Simulation summary

r2SCAN+rVV10 predicts that the orthorhombic SrH2 (001) surface has a surface energy of 0.72 J/m².
r2SCAN gives the cubic Laves phase ZrW2 (100) surface a surface energy of 3.34 J/m².
r2SCAN+U gives the orthorhombic NdFeO3 (120) surface a surface energy of 1.46 J/m².
r2SCAN predicts that the Hf3Te4 (11-20) surface [P6_3/m] has a surface energy of 0.60 J/m².
r2SCAN gives the MnIr5 (20-1) surface [P2/m] a surface energy of 2.39 J/m².
r2SCAN gives the Co4Ga3Ge (21-31) surface [R3] a surface energy of 1.55 J/m².
r2SCAN gives the LaZnSn (10-14) surface [P6_3/mmc] a surface energy of 0.92 J/m².
r2SCAN gives the Cu3NbO4 (112) surface [I-42m] (remark: perhaps lowered by a distortion) a surface energy of 0.32 J/m².
r2SCAN predicts that the MnGaSi (110) surface [P4/nmm] has a surface energy of 1.38 J/m².
r2SCAN+rVV10 predicts that the KRuP (001) surface [P4/nmm] has a surface energy of 0.12 J/m².
r2SCAN predicts that the (211) surface of LiPt7 [Fm-3m] has a surface energy of 1.94 J/m².
r2SCAN predicts that the Sc4PdZn3 (103) surface [P4/mmm] has a surface energy of 1.53 J/m².